LDA predicts that zirconium nitride (ZrN) (P-62m) has a density of electronic states g(E) within roughly 0.2 eV on either side of the Fermi level of 0.687 states/eV per atom.
mBEEF gives intermetallic TaNi (P4/nmm) a density of electronic states g(E) within roughly 0.2 eV on either side of the Fermi level of 0.536 states/eV per atom and a mean carrier speed at the Fermi energy of 4.598 10⁵ m/s.
GGA-PBEsol predicts that Pt2IrGe (Fmmm) has a density of electronic states g(E) within roughly 0.2 eV on either side of the Fermi level of 0.669 states/eV per atom, a Voigt–Reuss–Hill shear modulus of 57.84 GPa, a Hill-averaged Young's modulus of 161.5 GPa, a ν_VRH of 0.396, a polycrystalline longitudinal sound velocity of 4.265 km s⁻¹ and a polycrystalline shear wave velocity of 1.769 km s⁻¹.
LDA gives GeSbTe3 (P2_1/m) (remark: doubtful) a density of electronic states g(E) within roughly 0.2 eV on either side of the Fermi level of 0.576 states/eV per atom.
LDA gives intermetallic TaIrPtNi (I-4m2) a density of electronic states g(E) within roughly 0.2 eV on either side of the Fermi level of 0.726 states/eV per atom and a mean carrier speed at the Fermi energy of 3.374 10⁵ m/s.
LDA predicts that intermetallic Ta2Ti2Ir3Rh (Fmmm) has a density of electronic states g(E) within roughly 0.2 eV on either side of the Fermi level of 0.971 states/eV per atom.
HSE12 predicts that ScMoV4 (F-43m) (remark: doubtful: the average over energy may be far from the value at the Fermi level itself, and can even change the other way) has a density of electronic states g(E) within roughly 0.2 eV on either side of the Fermi level of 1.386 states/eV per atom.
r²SCAN gives Sc2Ge (scandium germanide) (P4/nmm) a density of electronic states g(E) within roughly 0.2 eV on either side of the Fermi level of 0.610 states/eV per atom, an isotropically averaged Drude plasma energy of 2.224 eV, a ħω_p,ab of 2.326 eV, a c-axis unscreened plasma energy of 2.006 eV, a ρ0λ averaged over transport directions of 25.44 10⁻¹⁶ Ω m² and an in-plane ρλ product of 22.23 10⁻¹⁶ Ω m².
HSE12s gives V4Ta2CN2 (C2) (at the lattice parameters of Ta2Nb4CN2) a density of electronic states g(E) within roughly 0.2 eV on either side of the Fermi level of 0.376 states/eV per atom.
GGA-PBEsol predicts that intermetallic Mo2RuNi (Pmmm) has a density of electronic states g(E) within roughly 0.2 eV on either side of the Fermi level of 0.932 states/eV per atom, a mean carrier speed at the Fermi energy of 3.574 10⁵ m/s, a Voigt–Reuss–Hill shear modulus of 111.2 GPa, a Hill-averaged Young's modulus of 294.9 GPa, an isotropically averaged Drude plasma energy of 6.161 eV and a ρ0λ averaged over transport directions of 7.141 10⁻¹⁶ Ω m².
r²SCAN gives SrNiP (strontium nickel phosphide) (P-6m2) (at the lattice parameters of SrPtP) a density of electronic states g(E) within roughly 0.2 eV on either side of the Fermi level of 0.711 states/eV per atom, a mean carrier speed at the Fermi energy of 3.863 10⁵ m/s and a spin polarization P close to the Fermi level of -31.49 %.
HSE predicts that Nb2ZrCN2 (I4/mmm) has a density of electronic states g(E) within roughly 0.2 eV on either side of the Fermi level of 0.335 states/eV per atom.
r2SCAN+SOC gives Sr2Pt2InSi (strontium platinum indium silicide) (P4mm) a density of electronic states g(E) within roughly 0.2 eV on either side of the Fermi level of 0.630 states/eV per atom.
r²SCAN gives Ag2SnSb (Fm-3m) a density of electronic states g(E) within roughly 0.2 eV on either side of the Fermi level of 0.312 states/eV per atom and a mean carrier speed at the Fermi energy of 11.89 10⁵ m/s.
AM05 predicts that intermetallic BaCuSn (P-6m2) has a density of electronic states g(E) within roughly 0.2 eV on either side of the Fermi level of 0.797 states/eV per atom and a mean carrier speed at the Fermi energy of 3.877 10⁵ m/s.
optPBE-vdW gives intermetallic VCu (P2_1/m) a density of electronic states g(E) within roughly 0.2 eV on either side of the Fermi level of 0.978 states/eV per atom.
TASK predicts that intermetallic CoAu2CuSn2 (Immm) (uniaxially strained by +0.75% along [100]) (remark: not the ground state; doubtful: the run may have ended in a false, metastable or unconverged electronic or spin state) has a density of electronic states g(E) within roughly 0.2 eV on either side of the Fermi level of 0.536 states/eV per atom, a spin polarization P close to the Fermi level of -49.23 % and a maximum site-projected spin moment of 1.666 μB.
r2SCAN+rVV10 predicts that CdSn3O4 (Amm2) (+2% biaxial strain in the (001) plane) has a density of electronic states g(E) within roughly 0.2 eV on either side of the Fermi level of 0.030 states/eV per atom.
GAM gives intermetallic HfPd3Zn2 (P4/mmm) (at the lattice parameters of NbPd3Zn2) a density of electronic states g(E) within roughly 0.2 eV on either side of the Fermi level of 0.447 states/eV per atom.
LDA gives InAu2Sb (indium gold antimonide) (Pm) a density of electronic states g(E) within roughly 0.2 eV on either side of the Fermi level of 0.403 states/eV per atom and a mean carrier speed at the Fermi energy of 8.958 10⁵ m/s.
optPBE-vdW predicts that cobalt digermanide (CoGe2) (Pnnm) has a density of electronic states g(E) within roughly 0.2 eV on either side of the Fermi level of 0.565 states/eV per atom.
LDA gives intermetallic HfTi2Al4 (I4/mmm) a density of electronic states g(E) within roughly 0.2 eV on either side of the Fermi level of 0.750 states/eV per atom.
vdW-DF2 predicts that intermetallic Mo5CuAl2 (P-4m2) has a density of electronic states g(E) within roughly 0.2 eV on either side of the Fermi level of 0.653 states/eV per atom.
r²SCAN predicts that Ta4Mo3 (I4/mmm) has a density of electronic states g(E) within roughly 0.2 eV on either side of the Fermi level of 0.842 states/eV per atom, a Voigt–Reuss–Hill shear modulus of 55.16 GPa, a Hill-averaged Young's modulus of 153.3 GPa, an elastic modulus C11 of 354.0 GPa, an elastic modulus C12 of 171.6 GPa and an elastic modulus C13 of 170.6 GPa.